Simulation summary

[rSCAN] GaBiN₂ in P3m1, keeping the InGaN₂ lattice: average DOS within approximately ±0.2 eV of the Fermi level = 0.106 states/eV per atom
[PBEsol] Ta2VC3 in Immm, -2.4% biaxial strain in the (100) plane: average DOS within approximately ±0.2 eV of the Fermi level = 0.419 states/eV per atom, energy relative to the unstrained structure = 28.07 meV atom⁻¹, half-trace of the in-plane stress tensor (compression negative) = -18.18 GPa
[LDA] ZrHf₂CN₂ in Imm2, (001) biaxial strain, ε = -1%: average DOS within approximately ±0.2 eV of the Fermi level = 0.256 states/eV per atom, energy relative to the unstrained structure = 4.439 meV atom⁻¹, half-trace of the in-plane stress tensor (compression negative) = -6.110 GPa
[MS2] beta-LiAl in Fd-3m, at 12 GPa: average DOS within approximately ±0.2 eV of the Fermi level = 0.080 states/eV per atom
[r2SCAN+rVV10] NiCo₃Fe₄ in P4/mmm: average DOS within approximately ±0.2 eV of the Fermi level = 0.723 states/eV per atom, spin polarization near the Fermi level = -63.51 %, highest spin magnetic moment among all atomic sites = 3.112 Bohr magnetons
[PBEsol] Mn₂PdCo₃ in P3m1, shear strain of +4.5% between the [0001] and [11-20] directions: average DOS within approximately ±0.2 eV of the Fermi level = 1.282 states/eV per atom, spin polarization near the Fermi level = -34.36 %, highest spin magnetic moment among all atomic sites = 1.718 Bohr magnetons, energy relative to the unstrained structure = 6.481 meV atom⁻¹, shear stress component = 4.105 GPa
[r2SCAN] ZrTa₂C₃ in Immm: average DOS within approximately ±0.2 eV of the Fermi level = 0.276 states/eV per atom
[PBEsol] AlGaNP in Pmm2, uniaxial strain ε = -1.5% along [100] (remark: doubtful): average DOS within approximately ±0.2 eV of the Fermi level = 0.067 states/eV per atom
[PBE+D4] AuO2 in Cmcm: average DOS within approximately ±0.2 eV of the Fermi level = 0.771 states/eV per atom
[PBE] ordered Ta₀.₅Nb₀.₅Al₃ in Cmmm, (010) biaxial strain, ε = -1.5%: average DOS within approximately ±0.2 eV of the Fermi level = 0.134 states/eV per atom
[r2SCAN] TiNbS₄, two-dimensional structure, keeping the NbWS₄ lattice: average DOS within approximately ±0.2 eV of the Fermi level = 0.195 states/eV per atom, spin polarization near the Fermi level = 88.59 %, highest spin magnetic moment among all atomic sites = 0.336 Bohr magnetons
[LAK] TaZrBa₂O₆ in P4/mmm: average DOS within approximately ±0.2 eV of the Fermi level = 0.227 states/eV per atom
[r2SCAN] orthorhombic platinum silicide in Pnma: average DOS within approximately ±0.2 eV of the Fermi level = 0.225 states/eV per atom
[PBEsol] NiLaSi in I4₁md: average DOS within approximately ±0.2 eV of the Fermi level = 0.773 states/eV per atom
[WC] Ga₂InAlSb₄ in P222 (remark: doubtful): average DOS within approximately ±0.2 eV of the Fermi level = 0.397 states/eV per atom
[PBE] Mo₂P₃F₃ in Cmmm, pressurized to 1.5 GPa: average DOS within approximately ±0.2 eV of the Fermi level = 0.395 states/eV per atom
[r2SCAN] CuNiCo in Cm: average DOS within approximately ±0.2 eV of the Fermi level = 0.909 states/eV per atom, spin polarization near the Fermi level = -67.82 %, highest spin magnetic moment among all atomic sites = 2.028 Bohr magnetons
[r2SCAN+rVV10] Ge2BiGaTe5 in R3m: average DOS within approximately ±0.2 eV of the Fermi level = 0.293 states/eV per atom
[r2SCAN+rVV10] ScAs₂S₄I in P4/mmm, keeping the ScSb₂S₄I lattice: average DOS within approximately ±0.2 eV of the Fermi level = 0.567 states/eV per atom
[PBE] CoFe₃B₂ in Fmm2, uniaxial strain ε = +1.6% along [010]: average DOS within approximately ±0.2 eV of the Fermi level = 0.757 states/eV per atom, spin polarization near the Fermi level = -19.38 %, highest spin magnetic moment among all atomic sites = 1.994 Bohr magnetons, energy relative to the unstrained structure = 2.600 meV atom⁻¹, σ (uniaxial, tension positive) = 5.363 GPa
[PBEsol] MnPd2Al in Fm-3m, on the lattice of MnCu2Al: average DOS within approximately ±0.2 eV of the Fermi level = 0.477 states/eV per atom, average Fermi velocity = 5.829 10⁵ m/s, spin polarization near the Fermi level = -24.22 %, highest spin magnetic moment among all atomic sites = 3.506 Bohr magnetons [experimental value: unstrained MnPd2Al (phase not stated): ordered moment = 4.4 μB (for Mn, disordered, neutron diffraction)]
[LDA] PdNi₃ in Fm-3m: average DOS within approximately ±0.2 eV of the Fermi level = 1.857 states/eV per atom, average Fermi velocity = 2.097 10⁵ m/s, spin polarization near the Fermi level = -55.77 %, highest spin magnetic moment among all atomic sites = 0.596 Bohr magnetons
[PBE] WTaC₂ in R-3m, uniaxial strain ε = -1.2% along [1-100] (remark: doubtful: the k-mesh, or the interpolation on it, may be too coarse): average DOS within approximately ±0.2 eV of the Fermi level = 0.379 states/eV per atom
[PBEsol] RhCu in Pmma, +2.4% uniaxial strain along [010], other dimensions held: average DOS within approximately ±0.2 eV of the Fermi level = 1.322 states/eV per atom, average Fermi velocity = 2.490 10⁵ m/s, spin polarization near the Fermi level = -13.15 %, highest spin magnetic moment among all atomic sites = 0.658 Bohr magnetons